Computed values

formula  space group  system  functional  remark  result  experiment
monoclinic K4SnS4  P21, no. 4  NSP calculation  r2SCAN+rVV10  -  cell volume per atom 29.1 A^3/atom  -
tetragonal Mn4Po3Se  I-42m, no. 121  -  r²SCAN  -  magnetization M 0.00 Bohr magnetons per atom  -
AgMgPS4  Pna21  -  r²SCAN  -  cell volume per atom 22.0 A^3/atom  -
monoclinic NaYMgMoO6  Pc, no. 7  -  r²SCAN  -  calculated band gap Eg 2.78 eV  -
monoclinic Sc2Hf2ZrCoNi4Sn5  C2, no. 5  -  r²SCAN  -  formation enthalpy -0.62 eV atom⁻¹  -
orthorhombic BaBiO2Cl  Cmcm, no. 63  -  the study of doping limits (r2SCAN, against HSE06's band edges)  -  EF − EV at the p-type doping limit 0.70 eV; CBM energy minus n-type Fermi-level pinning energy 0.66 eV  -
trigonal Ac4O5Te  P-3m1, no. 164  -  r²SCAN  -  formation enthalpy -3.37 eV atom⁻¹  -
monoclinic ZrAs3  P21/m, no. 11  NSP calculation  r2SCAN+D4  -  cell volume per atom 20.3 A^3/atom  -
monoclinic V32N3 (100) surface  P2/m, no. 10  -  r²SCAN  -  γ_surf 2.84 J/m2  -
orthorhombic Ir2Zn2B  Immm, no. 71  neutral zinc vacancy, Zn-rich conditions  r²SCAN  -  formation enthalpy 1.40 eV  -
tetragonal Ba2Sc8Ir5Cu3  I4/mmm, no. 139  -  PBEsol  -  cell volume per atom 20.0 A^3/atom  -
tetragonal hafnium monosilicide  I41/amd, no. 141  -  r²SCAN  -  density ρ 10.16 g/cm^3; formation energy ΔEcp relative to the most competing phases 11 meV per atom; cohesive energy 6.36 eV atom⁻¹; density of states at the Fermi energy 0.26 per eV per atom  HfSi (Pnma): density 10.28 g/cm³ (X-ray)
CaF2  Fm-3m  -  r2SCAN+rVV10  -  density ρ 3.27 g/cm^3; formation energy ΔEcp relative to the most competing phases -1353 meV per atom; cohesive energy 5.61 eV atom⁻¹  density 3.1792 g/cm³ (fluorite, X-ray), cohesive energy 1548 kJ/mol (298 K, enthalpy of atomization at 25 C)
hexagonal Re6C3N  P-6m2, no. 187  -  r²SCAN  -  formation enthalpy -0.02 eV atom⁻¹  -
hexagonal YScGe3  P63/mmc, no. 194  -  r²SCAN  the magnetic order is undecided  maximum local moment m_max 0.22 μ_B; net magnetization 0.05 T; absolute spin polarisation at the Fermi level 22 %; ferromagnetic stabilization energy relative to the lowest competing magnetic order 1 meV per magnetic atom  -
monoclinic Y4GaTe3  P2/c, no. 13  -  r²SCAN  -  formation enthalpy -1.42 eV atom⁻¹  -
rhombohedral Cs2Au  R3m, no. 160  -  r2SCAN+rVV10  -  cell volume per atom 63.6 A^3/atom  -
Ti5Al11  C2/m  -  r²SCAN  -  density ρ 3.54 g/cm^3; formation energy ΔEcp relative to the most competing phases 46 meV per atom; cohesive energy 4.35 eV atom⁻¹; density of states at the Fermi energy 0.50 per eV per atom  -
NaTi4S8  F-43m  -  r²SCAN  -  magnetization M 0.00 Bohr magnetons per atom  -
orthorhombic CdAl2As2Te  Cmc21, no. 36  -  r²SCAN  -  formation enthalpy -0.55 eV atom⁻¹  -
TiW2N3  P-62c  -  r²SCAN  -  bulk modulus K 375 GPa  -
rhombohedral MoTeO6  R-3, no. 148  -  HSE06  -  calculated minimum direct band gap 3.39 eV  -
cubic bismuth orthosilicate  I-43d, no. 220  -  r²SCAN  -  density ρ 6.74 g/cm^3; formation energy ΔEcp relative to the most competing phases -24 meV per atom; cohesive energy 5.16 eV atom⁻¹  density 6.6 g/cm³ (eulytite, 298 K, specific gravity)
orthorhombic NiPt2P6  Pbca, no. 61  -  the study of doping limits (r2SCAN, against HSE06's band edges)  -  EF − EV at the p-type doping limit -0.43 eV; CBM energy minus n-type Fermi-level pinning energy -2.41 eV  -